DFT results

We ran r2SCAN+D3(BJ)-ATM on the (1 1 0) Al4ScY3 surface (P4/mmm) (film thickness 9.9 Å) and found that its DOS near EF (about ±0.2 eV) is 0.534 states/eV per atom.

When the (1 0 0) AgAlCo surface (I4mm) (film thickness 8.7 Å) is calculated with EV93, the DOS near EF (about ±0.2 eV) is 0.623 states/eV per atom, the spin polarization ratio near the Fermi energy is -35.36 % and the maximum site-projected spin moment is 1.703 Bohr magnetons.

When BiSc5 (Cmmm) is calculated with MGGAC, the DOS near EF (about ±0.2 eV) is 1.421 states/eV per atom.

When the (1 0 0) NbSi2Ta2 surface (P4/mbm) (film thickness 13.4 Å) is calculated with WC, the DOS near EF (about ±0.2 eV) is 0.600 states/eV per atom.

We ran TASK on the (1 1 1) BaBi3 surface (Pm-3m) (film thickness 5.8 Å) (remark: doubtful) and found that its DOS near EF (about ±0.2 eV) is 0.347 states/eV per atom.

We ran PBEsol on the (1 1 0) Sc3Se2Te2 surface (C2/m) (film thickness 11.1 Å) and found that its DOS near EF (about ±0.2 eV) is 0.299 states/eV per atom.

When the (1 0 0) In4SnTe5 surface (I4/mmm) (film thickness 8.8 Å) is calculated with BEEF-vdW, the DOS near EF (about ±0.2 eV) is 0.475 states/eV per atom.

We ran LDA on the (11-20) AsScTeY surface (R3m) (film thickness 10.0 Å) and found that its DOS near EF (about ±0.2 eV) is 0.444 states/eV per atom.

When MgPt4Sc5 (P4/mmm) is calculated with HSE12s (remark: doubtful), the DOS near EF (about ±0.2 eV) is 0.505 states/eV per atom.

When the (10-10) InNSc2 surface (P63/mmc) (film thickness 14.0 Å) is calculated with BEEF-vdW, the DOS near EF (about ±0.2 eV) is 0.711 states/eV per atom.

When the (100) surface of TiRh5Zn2 (I4/mmm) (7.8 Å film) is calculated with LDA, the DOS near EF (about ±0.2 eV) is 0.849 states/eV per atom.

When the (1 0 0) AgAlRuTi surface (I-4m2) (film thickness 3.7 Å) is calculated with HSEsol (remark: doubtful), the DOS near EF (about ±0.2 eV) is 0.303 states/eV per atom.

When MgNi4P2 (R-3m) is calculated with LDA, the DOS near EF (about ±0.2 eV) is 0.565 states/eV per atom.

We ran LDA on AlAu8 (I4/mmm) and found that its DOS near EF (about ±0.2 eV) is 0.301 states/eV per atom.

When a 2D slab of PSe2Ti2 (R-3m) (3 layers thick) is calculated with HISS, the DOS near EF (about ±0.2 eV) is 0.320 states/eV per atom.

When the (1 0 0) LuSn2Zn surface (P4/nmm) (film thickness 4.3 Å) is calculated with PBEsol (remark: doubtful), the DOS near EF (about ±0.2 eV) is 0.492 states/eV per atom.

We ran WC on a (010) thin film of Al2Ru3Ti (film thickness ~13 Å, {110}-oriented with respect to the parent cubic axes, Ag in place of the outermost Al) and found that its DOS near EF (about ±0.2 eV) is 0.972 states/eV per atom.

We ran HSE06 on the (1 0 1) VW surface (P4/nmm) (film thickness 8.2 Å) and found that its DOS near EF (about ±0.2 eV) is 0.465 states/eV per atom.

When the (10-10) AlNb2V3 surface (P63/mmc) (film thickness 12.7 Å) is calculated with r2SCAN+rVV10, the DOS near EF (about ±0.2 eV) is 1.094 states/eV per atom.

When CaMg3Zn (P21/m) is calculated with BEEF-vdW, the DOS near EF (about ±0.2 eV) is 0.515 states/eV per atom.

We ran rev-vdW-DF2 on the (0 1 0) Pt2SnSr2 surface (C2/c) (film thickness 8.9 Å) and found that its DOS near EF (about ±0.2 eV) is 0.514 states/eV per atom.

When GdIr2Si2 (I4/mmm) is calculated with PBEsol+SOC (remark: not the ground state), the DOS near EF (about ±0.2 eV) is 0.370 states/eV per atom, the maximum site-projected spin moment is 6.739 Bohr magnetons and the largest orbital moment magnitude on any atom is 0.056 Bohr magnetons.

When the (1 1 0) CoGeZr2 surface (P21/m) (film thickness 9.0 Å) is calculated with PBEsol, the DOS near EF (about ±0.2 eV) is 0.968 states/eV per atom.

When Pd3Se2 (R32) is calculated with r2SCAN, the DOS near EF (about ±0.2 eV) is 0.348 states/eV per atom.